Experiment gives CaBr2 (Pnnm) a density of 3.35 g/cm³ (298 K) and a cohesive energy of 259.9 kcal/mol. PBE predicts that CaBr2 (P-3m1) has a density of 2.90 g/cm³, an energy above competing phases of -1210 meV/atom and a cohesive energy of 3.63 eV/atom.
r2SCAN gives the Sr-Tl compound SrTl (Pm-3m) a density of 7.22 g/cm³, a cohesive energy of 2.46 eV/atom and a states at Fermi level of 0.52 per eV per atom.
PBE gives TaV2B6 (P6/mmm) a density of 7.72 g/cm³, a cohesive energy of 6.98 eV/atom and a states at Fermi level of 0.38 per eV per atom.
r2SCAN+rVV10 predicts that CsCuTe4 (cesium copper telluride) (P212121) has a density of 5.58 g/cm³, an energy above competing phases of 3 meV/atom and a cohesive energy of 2.89 eV/atom.
r2SCAN+rVV10 predicts that Tl2CdSnTe4 (I-42m) has a density of 7.31 g/cm³ and a cohesive energy of 2.82 eV/atom.
r2SCAN gives Bi2Mg2Ti2O9 (bismuth magnesium titanium oxide) (Pbam) a density of 5.62 g/cm³, an energy above competing phases of 15 meV/atom and a cohesive energy of 5.44 eV/atom.
r2SCAN+rVV10 gives KCuS (potassium copper sulfide) (Pnma) a density of 2.61 g/cm³, an energy above competing phases of 24 meV/atom and a cohesive energy of 3.54 eV/atom.
PBE predicts that BaMn3S4 (barium manganese sulfide) (P2/c) has a density of 3.67 g/cm³, an energy above competing phases of -4 meV/atom and a cohesive energy of 4.29 eV/atom.
r2SCAN predicts that germanium diphosphide (GeP2) (Pnma) has a density of 3.29 g/cm³ and a cohesive energy of 3.57 eV/atom.
As measured, MnSnF6 (LiSbF6 type, R-3) has a density of 3.98 g/cm³ (pycnometry). r2SCAN+U gives MnSnF6 (manganese tin fluoride) (Fm-3m) a density of 3.54 g/cm³.
PBE predicts that Rb2LuF5 (Cmcm) (no spin) has a density of 4.72 g/cm³ and a cohesive energy of 4.85 eV/atom.
PBE predicts that RbGdTe2 (rubidium gadolinium telluride) (R-3m) has a density of 5.33 g/cm³, an energy above competing phases of -134 meV/atom and a cohesive energy of 3.74 eV/atom.
r2SCAN predicts that Cu3NiS4 (P-43m) (no spin) has a density of 4.21 g/cm³, a cohesive energy of 3.75 eV/atom and a states at Fermi level of 0.92 per eV per atom.
r2SCAN+rVV10 gives SbB3O6 (C2) a density of 3.89 g/cm³, an energy above competing phases of -23 meV/atom and a cohesive energy of 6.20 eV/atom.
r2SCAN+D4 gives Hg3Al2Cl8 (mercury aluminum chloride) (P-1) a density of 4.41 g/cm³ and an energy above competing phases of -10 meV/atom.
r2SCAN predicts that LiNdS2 (lithium neodymium sulfide) (P4/mmm) has a density of 3.97 g/cm³ and an energy above competing phases of 82 meV/atom.
r2SCAN+rVV10 predicts that KHoS2 (potassium holmium sulfide) (I4/mcm) has a density of 4.26 g/cm³.
r2SCAN predicts that Mn3Ga2O8 (P-1) has a density of 5.04 g/cm³, a cohesive energy of 4.84 eV/atom and a states at Fermi level of 0.018 per eV per atom.
r2SCAN+U predicts that MgNiCo3O8 (magnesium nickel cobalt oxide) (R3m) has a density of 5.01 g/cm³ and an energy above competing phases of 78 meV/atom.
PBE predicts that zinc hexafluorozirconate (ZnZrF6) (Fm-3m) has a density of 3.32 g/cm³, an energy above competing phases of -41 meV/atom and a cohesive energy of 5.00 eV/atom.
r2SCAN predicts that NaPtSi (sodium platinum silicide) (P213) has a density of 6.28 g/cm³, an energy above competing phases of 113 meV/atom, a cohesive energy of 4.32 eV/atom and a states at Fermi level of 0.46 per eV per atom.
PBE gives KZnAs (potassium zinc arsenide) (P-6m2) a density of 3.62 g/cm³, an energy above competing phases of 8 meV/atom and a cohesive energy of 2.12 eV/atom.
r2SCAN predicts that the Er-Rh-Ir compound Er2RhIr (P4/mmm) has a density of 13.67 g/cm³, an energy above competing phases of 13 meV/atom and a states at Fermi level of 0.43 per eV per atom.
r2SCAN gives K5Fe2P4 (C2) a density of 2.29 g/cm³ and a cohesive energy of 2.89 eV/atom.
r2SCAN+rVV10 predicts that FePSe3 (P-1) has a density of 4.84 g/cm³, an energy above competing phases of 2 meV/atom and a cohesive energy of 3.57 eV/atom.
r2SCAN+D3 predicts that BaSr3SbI5 (Cm) has a density of 4.22 g/cm³.
r2SCAN+U gives manganese(IV) selenite (Mn(SeO3)2) (P21/c) a density of 4.08 g/cm³.
r2SCAN+rVV10 predicts that Cs2Rb3Li2F7 (cesium rubidium lithium fluoride) (I4/mmm) has a density of 4.23 g/cm³ and a cohesive energy of 3.94 eV/atom.
r2SCAN predicts that sodium iron trifluoride (NaFeF3) (Cmcm) has a density of 3.89 g/cm³, an energy above competing phases of 30 meV/atom and a cohesive energy of 4.29 eV/atom.
r2SCAN predicts that MgAu(CN)3 (P21/m) has a density of 3.80 g/cm³, an energy above competing phases of 392 meV/atom and a cohesive energy of 5.28 eV/atom.
r2SCAN+U gives FePd2O6 (iron palladium oxide) (P2) a density of 6.25 g/cm³, an energy above competing phases of 102 meV/atom and a states at Fermi level of 0.12 per eV per atom.
r2SCAN+rVV10 gives Li4I2BrCl (I-4) a density of 3.06 g/cm³, an energy above competing phases of 24 meV/atom and a cohesive energy of 3.14 eV/atom.